Calculated properties

According to r2SCAN+rVV10, a Ti (0001)/PbBr2 (001) junction (remark: this method failed a lab check: work of separation) has a work of separation of 1.85 J/m².